According to r²SCAN+rVV10, Ca2MgSn3Te6 [C2/m] has a nearest-neighbour Mg–Te distance of 2.98 angstrom, a nearest-neighbour Sn–Te distance of 3.09 angstrom and a nearest-neighbour Ca–Te distance of 3.15 angstrom.

At the r²SCAN+rVV10 level, ZnSiF$_{6}$·6H$_{2}$O [R-3] shows a nearest-neighbour H–O distance of 0.97 angstrom, a nearest-neighbour Si–F distance of 1.69 angstrom and a nearest-neighbour Zn–O distance of 2.08 angstrom.

At the r²SCAN+U+rVV10 level, Cl8 Cr1 Np2 [C2/m] shows a nearest-neighbour Cr–Cl distance of 2.39 angstrom and a nearest-neighbour Np–Cl distance of 2.72 angstrom.

At the r²SCAN+rVV10 level, C$_{5}$H$_{6}$Cl$_{2}$HgI$_{2}$N$_{2}$ [P-1] shows a nearest-neighbour C–H distance of 1.09 angstrom, a nearest-neighbour C–N distance of 1.35 angstrom, a shortest C–C distance of 1.36 angstrom, a nearest-neighbour C–Cl distance of 1.68 angstrom, a nearest-neighbour Hg–C distance of 2.14 angstrom and a nearest-neighbour Hg–I distance of 2.73 angstrom.

According to r2SCAN, Ba2InAl4Ge3 [P-4m2] has a nearest-neighbour Al–Ge distance of 2.63 angstrom, a nearest-neighbour In–Al distance of 2.75 angstrom and a nearest-neighbour Ba–In distance of 3.52 angstrom.

According to r2SCAN, Al2 Au4 Sr3 Zn2 [P-3m1] has a nearest-neighbour Au–Al distance of 2.53 angstrom, a nearest-neighbour Au–Zn distance of 2.57 angstrom and a nearest-neighbour Sr–Au distance of 3.26 angstrom.

According to r2SCAN, Pd2AgAu3In3 [P-62m] has a nearest-neighbour Ag–Au distance of 2.79 angstrom, a nearest-neighbour Pd–Au distance of 2.79 angstrom and a nearest-neighbour Pd–In distance of 2.90 angstrom.

According to r²SCAN+U, Na2 O9 S2 V1 [P2$_{1}$2$_{1}$2$_{1}$] has a nearest-neighbour S–O distance of 1.45 angstrom, a nearest-neighbour V–O distance of 1.60 angstrom and a nearest-neighbour Na–O distance of 2.32 angstrom.

According to r²SCAN+rVV10, Bi4 Rb1 S6 [Cmcm] has a nearest-neighbour Bi–S distance of 2.59 angstrom and a nearest-neighbour Rb–S distance of 3.21 angstrom.

According to r2SCAN, La1 Mg4 Sr3 [P4/mmm] has a nearest-neighbour La–Mg distance of 3.47 angstrom and a nearest-neighbour Sr–Mg distance of 3.60 angstrom.

At the r²SCAN+rVV10 level, Br2 Cd1 I2 In2 [C2/m] shows a nearest-neighbour Cd–Br distance of 2.79 angstrom, a nearest-neighbour Cd–I distance of 2.99 angstrom and a nearest-neighbour In–Br distance of 3.08 angstrom.

At the r2SCAN level, Ca1 Ga1 Pt1 Sn1 [C2/m] shows a nearest-neighbour Pt–Ga distance of 2.60 angstrom, a nearest-neighbour Pt–Sn distance of 2.77 angstrom and a nearest-neighbour Ca–Pt distance of 3.00 angstrom.

At the r²SCAN+rVV10 level, CsTlBr3 [R-3] shows a nearest-neighbour Tl–Br distance of 2.76 angstrom and a nearest-neighbour Cs–Br distance of 3.69 angstrom.

According to r2SCAN, Al3 Fe1 [P4$_{2}$/mnm] has a nearest-neighbour Fe–Al distance of 2.35 angstrom.

At the r2SCAN level, Nb3Fe4Ge4 [Immm] shows a nearest-neighbour Fe–Ge distance of 2.36 angstrom and a nearest-neighbour Nb–Ge distance of 2.73 angstrom.

According to r2SCAN, Ag1 Au1 Pt1 [C2/m] has a shortest Ag–Ag distance of 2.79 angstrom and a nearest-neighbour Pt–Au distance of 2.79 angstrom.

At the r2SCAN level, Co1 P1 Y1 [P-6m2] shows a nearest-neighbour Co–P distance of 2.21 angstrom and a nearest-neighbour Y–Co distance of 2.99 angstrom.

At the r²SCAN+rVV10 level, As2 K1 Mg2 Rb1 [P4mm] shows a nearest-neighbour Mg–As distance of 2.71 angstrom, a nearest-neighbour K–As distance of 3.48 angstrom and a nearest-neighbour Rb–As distance of 3.52 angstrom.

According to r2SCAN, B6 Ce1 [Pm-3m] has a shortest B–B distance of 1.65 angstrom and a nearest-neighbour Ce–B distance of 3.03 angstrom.

According to r²SCAN+rVV10, InSb2Se [P21/m] has a nearest-neighbour In–Se distance of 2.71 angstrom and a shortest Sb–Sb distance of 2.86 angstrom.

According to r2SCAN, Ag2 Al1 In1 [P4/mmm] has a nearest-neighbour Ag–Al distance of 2.78 angstrom and a shortest In–In distance of 2.97 angstrom.

According to r²SCAN+rVV10, Cd1 Te1 [Pnma] has a nearest-neighbour Cd–Te distance of 2.81 angstrom.

According to r2SCAN, In1 Ti4 Zr1 [Cmmm] has a shortest Ti–Ti distance of 2.81 angstrom, a nearest-neighbour Zr–Ti distance of 3.00 angstrom and a nearest-neighbour Ti–In distance of 3.04 angstrom.

According to r²SCAN+rVV10, LaAuS2 [C2/m] has a nearest-neighbour Au–S distance of 2.29 angstrom and a nearest-neighbour La–S distance of 2.89 angstrom.